| formula | space group | system | theory | remark | isotropic hyperfine parameter a for ²⁷Al [MHz] | ²⁷Al dipolar hyperfine coupling b (A_∥ = a_iso + 2b) [MHz] |
|---|---|---|---|---|---|---|
| wurtzite AlN | P63mc | Li on Al's site next to a vacancy of N, charge +2, spin 1/2, about Cs symmetry, nucleus: Al with 4 N at 1.89 to 1.90 Å, 2.87 Å from the atom with the most spin | HSE06 | the isotropic part lacks core polarization | 8.11 | 0.43 |